First-principles data

Within PBE, S substituting for N in willemite-II Si3N4 (space group I-43d) (1 in 16) is found to have a substitution energy of 5.1 eV.

Within LDA, a neutral boron antisite on the ruthenium site (site 2 of 2) in orthorhombic OsRu₃B₈ (space group No. 38) (36 atoms per supercell) is found to have an average displacement of first-nearest-neighbor atoms away from the defect site of -0.071 Å and a maximum change in position of a host atom of 0.122 Å.

orthorhombic ordered Hf₀.₅Zr₀.₅N (space group No. 59) was studied in PBE, where its mean atomic volume equals 12 Å^3/atom.

trigonal titanium orthosilicate (TiSiO₄) (space group No. 150) was studied in RPBE, where its theoretical band gap equals 3.4 eV.